Simulation summary

clean (110) surface of tungsten, reaction phenol → C6H5O* + H* (by C-H scission), 1.13 nm² cell, gas at 10 Pa; transition-state theory on rev-vdW-DF2//r²SCAN+rVV10 (remark: this method missed its lab check on sticking probabilities; assumes that the H is carried off; with estimated vibrations); log10 of the net rate per site in s⁻¹ at 150 °C, ignoring competing reactions: 4.0; log10 of the net rate per site in s⁻¹ at 250 °C, ignoring competing reactions: 4.4; log10 of the net rate per site in s⁻¹ at 350 °C, ignoring competing reactions: 4.3; log10 of the net rate per site in s⁻¹ at 450 °C, ignoring competing reactions: 4.3
clean (111) surface of copper, reaction [C4H10O3P]* + MoO2Cl2 → Cl* + [C4H10O3P]MoO2Cl* at a full inhibitor layer of butylphosphonic acid (bound by BuPO3H2 → PC4H10O3* + ½ H2; 5.4 per nm²), less one molecule per cell,, 1.48 nm² cell, gas at 10 Pa; transition-state theory on optB88-vdW//r²SCAN+rVV10 (remark: not checked against measurements; from a constrained structure, not a true saddle; the product can fall back, so it assumes a further step that takes 1 s; the reference layer relaxed to a lower form; the top may be a constrained point on the way into the layer; with estimated vibrations); log10 of the net rate per site in s⁻¹ at 250 °C, ignoring competing reactions: -5.2; log10 of the net rate per site in s⁻¹ at 400 °C, ignoring competing reactions: -7.1; log10 of the net rate per site in s⁻¹ at 550 °C, ignoring competing reactions: -8.2
clean (0001) surface of ruthenium, reaction HfCp(NMe2)3 → C11H22HfN3* + H* (by C-H scission; HfCp(NMe2)3 = (cyclopentadienyl)tris(dimethylamido)hafnium) at a full inhibitor layer of hexanethiol (bound by HexSH → C6H13S* + ½ H2; 5.7 per nm²), less one molecule per cell,, 1.57 nm² cell, gas at 10 Pa; transition-state theory on optB88-vdW//r²SCAN+rVV10 (remark: not checked against measurements; from a constrained structure, not a true saddle; the final products' energy is unknown; with estimated vibrations); log10 of the net rate per site in s⁻¹ at 150 °C, ignoring competing reactions: -54.1; log10 of the net rate per site in s⁻¹ at 250 °C, ignoring competing reactions: -45.1; log10 of the net rate per site in s⁻¹ at 350 °C, ignoring competing reactions: -39.0
amorphous SiO2 with 4.1 OH/nm², reaction O-H* + Ru(tmm)(CO)3 → O-Ru(CO)3(tmm·H)* (Ru(tmm)(CO)3 = tricarbonyl(trimethylenemethane)ruthenium) at a full inhibitor layer of trimethoxy(propyl)silane (bound by Si(nPr)(OMe)3 + H* → SiC5H13O2* + CH4O; 2.8 per nm²), less one molecule per cell,, 1.45 nm² cell, gas at 10 Pa; transition-state theory on r²SCAN+rVV10 (remark: not checked against measurements; an unconfirmed saddle; one patch of a glass that a learned potential made; the product can fall back, so it assumes a further step that takes 1 s; the slab has a lower form; with estimated vibrations); log10 of the net rate per site in s⁻¹ at 150 °C, ignoring competing reactions: -11.2; log10 of the net rate per site in s⁻¹ at 250 °C, ignoring competing reactions: -11.8; log10 of the net rate per site in s⁻¹ at 350 °C, ignoring competing reactions: -12.2
clean (110) surface of molybdenum, reaction Mo(MeCp)(CO)2(NO) → O* + C8H7MoNO2* (Mo(MeCp)(CO)2(NO) = dicarbonyl(methylcyclopentadienyl)(nitrosyl)molybdenum), 1.12 nm² cell, gas at 10 Pa; transition-state theory on rev-vdW-DF2//r²SCAN+rVV10 (remark: this method missed its lab check on sticking probabilities; the adsorbed molecule has a nearly broken bond); log10 of the net rate per site in s⁻¹ at 150 °C, ignoring competing reactions: 4.2; log10 of the net rate per site in s⁻¹ at 250 °C, ignoring competing reactions: 4.2; log10 of the net rate per site in s⁻¹ at 350 °C, ignoring competing reactions: 4.1; log10 of the net rate per site in s⁻¹ at 450 °C, ignoring competing reactions: 4.1
a-Si3N4 with 4.3 NH2/nm² and 4.3 NH/nm², reaction RuCpEt(CO)2 → RuC9H10O2* (in which the surface's Si-N bond parts; RuCpEt(CO)2 = dicarbonyl(cyclopentadienyl)(ethyl)ruthenium) at a full inhibitor layer of acetic acid (bound by AcOH + NH2* → C2H3O2* + NH3; 4.3 per nm²), 1.16 nm² cell, gas at 10 Pa; transition-state theory on optB88-vdW//r²SCAN+rVV10 (remark: not checked against measurements; its edge-sharing tetrahedra may be unusually reactive; one patch of a glass that a learned potential made; the product can fall back, so it assumes a further step that takes 1 s; the slab has a lower form; with estimated vibrations); log10 of the net rate per site in s⁻¹ at 150 °C, ignoring competing reactions: -13.4; log10 of the net rate per site in s⁻¹ at 250 °C, ignoring competing reactions: -11.6; log10 of the net rate per site in s⁻¹ at 350 °C, ignoring competing reactions: -11.7
amorphous Ta2O5 with 4.7 OH/nm², reaction Si(nPr)(OMe)3 → Si(nPr)(OMe)2* + OMe* (Si(nPr)(OMe)3 = trimethoxy(propyl)silane), 1.27 nm² cell, gas at 10 Pa; transition-state theory on HSE06-D3(BJ)//r²SCAN+rVV10 (remark: r2SCAN+rVV10 missed its lab check on sticking probabilities; one patch of a glass that a learned potential made; the product can fall back, so it assumes a further step that takes 1 s; the slab has a lower form); log10 of the net rate per site in s⁻¹ at 150 °C, ignoring competing reactions: -0.8; log10 of the net rate per site in s⁻¹ at 250 °C, ignoring competing reactions: -2.5; log10 of the net rate per site in s⁻¹ at 350 °C, ignoring competing reactions: -4.8; log10 of the net rate per site in s⁻¹ at 450 °C, ignoring competing reactions: -6.4
amorphous Al2O3 with 7.2 OH/nm², reaction O-H* + Si3H8 → O-SiH(SiH3)2* + H2, 1.11 nm² cell, gas at 10 Pa; transition-state theory on r²SCAN+rVV10 (remark: this method missed its lab check on sticking probabilities; a higher saddle may lie on the way; includes a surface proton's move; one patch of a glass that a learned potential made; other bonds change too; the slab has a lower form); log10 of the net rate per site in s⁻¹ at 150 °C, ignoring competing reactions: -2.6; log10 of the net rate per site in s⁻¹ at 250 °C, ignoring competing reactions: -2.5; log10 of the net rate per site in s⁻¹ at 350 °C, ignoring competing reactions: -2.3; log10 of the net rate per site in s⁻¹ at 450 °C, ignoring competing reactions: -2.2
amorphous HfO2 with 6.7 OH/nm², reaction O-H* + HfCp2Cl2 → O-Hf(C5H5)2Cl* + HCl (HfCp2Cl2 = dichlorobis(cyclopentadienyl)hafnium) at a full inhibitor layer of acetylacetone (enol) (bound by Hacac + OH* → C5H7O2* + H2O; 3.3 per nm²), less one molecule per cell,, 1.19 nm² cell, gas at 10 Pa; transition-state theory on ωB97M-V//r²SCAN+rVV10 (remark: not checked against measurements; a higher saddle may lie on the way; a spectator ligand has slipped on or left its metal; from a constrained structure, not a true saddle; one patch of a glass that a learned potential made; the true top may be higher; with estimated vibrations); log10 of the net rate per site in s⁻¹ at 150 °C, ignoring competing reactions: -29.4; log10 of the net rate per site in s⁻¹ at 250 °C, ignoring competing reactions: -23.8; log10 of the net rate per site in s⁻¹ at 350 °C, ignoring competing reactions: -20.0
clean (111) surface of platinum, reaction SiMe3(NMe2) → SiMe3* + NMe2* (SiMe3(NMe2) = (dimethylamino)trimethylsilane), 1.07 nm² cell, gas at 10 Pa; transition-state theory on rev-vdW-DF2//r²SCAN+rVV10 (remark: this method missed its lab check on sticking probabilities; its electronic state is in doubt; the product can fall back, so it assumes a further step that takes 1 s; with estimated vibrations); log10 of the net rate per site in s⁻¹ at 150 °C, ignoring competing reactions: -0.1; log10 of the net rate per site in s⁻¹ at 250 °C, ignoring competing reactions: -2.0; log10 of the net rate per site in s⁻¹ at 350 °C, ignoring competing reactions: -4.2; log10 of the net rate per site in s⁻¹ at 450 °C, ignoring competing reactions: -5.8
amorphous TiO2 with 4.1 OH/nm², reaction O-H* + HfCl4 → O-HfCl3* + HCl at a full inhibitor layer of acetylacetone (enol) (bound by Hacac + OH* → C5H7O2* + H2O; 2.0 per nm²), less one molecule per cell,, 1.46 nm² cell, gas at 10 Pa; transition-state theory on r²SCAN+rVV10 (remark: not checked against measurements; one patch of a glass that a learned potential made; with estimated vibrations); log10 of the net rate per site in s⁻¹ at 150 °C, ignoring competing reactions: 3.8; log10 of the net rate per site in s⁻¹ at 250 °C, ignoring competing reactions: 4.1; log10 of the net rate per site in s⁻¹ at 350 °C, ignoring competing reactions: 4.1
amorphous Si2N2O functionalized with NH2 at 1.7/nm², OH at 3.4/nm² and NH at 3.4/nm², reaction O-H* + Ru(tmm)(CO)3 → O-Ru(CO)3(tmm·H)* (Ru(tmm)(CO)3 = tricarbonyl(trimethylenemethane)ruthenium) at a full inhibitor layer of (dimethylamino)trimethylsilane (bound by SiMe3(NMe2) + H* → SiC3H9* + C2H7N; 2.5 per nm²), 1.18 nm² cell, gas at 10 Pa; transition-state theory on ωB97M-V//r²SCAN+rVV10 (remark: not checked against measurements; from a constrained structure, not a true saddle; its edge-sharing tetrahedra may be unusually reactive; one patch of a glass that a learned potential made; the final products' energy is unknown; the slab has a lower form; with estimated vibrations); log10 of the net rate per site in s⁻¹ at 150 °C, ignoring competing reactions: -40.1; log10 of the net rate per site in s⁻¹ at 250 °C, ignoring competing reactions: -32.6; log10 of the net rate per site in s⁻¹ at 350 °C, ignoring competing reactions: -27.5
bare (100) face of TiN, reaction [C4H9N]H* + Ru(EtCp)2 → [C4H9N]Ru(EtCp)* + EtCpH (Ru(EtCp)2 = bis(ethylcyclopentadienyl)ruthenium) at a full inhibitor layer of butylamine (bound by BuNH2 → C4H10N* + ½ H2; 5.6 per nm²), less one molecule per cell,, 1.78 nm² cell, gas at 10 Pa; transition-state theory on rev-vdW-DF2//r²SCAN+rVV10 (remark: not checked against measurements; a lower path may exist; from a constrained structure, not a true saddle; the final products' energy is unknown; with estimated vibrations); log10 of the net rate per site in s⁻¹ at 150 °C, ignoring competing reactions: -67.8; log10 of the net rate per site in s⁻¹ at 250 °C, ignoring competing reactions: -55.0; log10 of the net rate per site in s⁻¹ at 350 °C, ignoring competing reactions: -46.3
a-MoO3 surface (4.1 OH nm⁻²) representing the native oxide of molybdenum, reaction O-H* + MoO2Br2 → O-MoOBr2(OH)*, 1.46 nm² cell, gas at 10 Pa; transition-state theory on rev-vdW-DF2//r²SCAN+rVV10 (remark: this method missed its lab check on sticking probabilities; an upper limit; from a constrained structure, not a true saddle; one patch of a glass that a learned potential made; the product can fall back, so it assumes a further step that takes 1 s; with estimated vibrations); log10 of the net rate per site in s⁻¹ at 150 °C, ignoring competing reactions: -9.0; log10 of the net rate per site in s⁻¹ at 250 °C, ignoring competing reactions: -10.0; log10 of the net rate per site in s⁻¹ at 350 °C, ignoring competing reactions: -10.6; log10 of the net rate per site in s⁻¹ at 450 °C, ignoring competing reactions: -11.1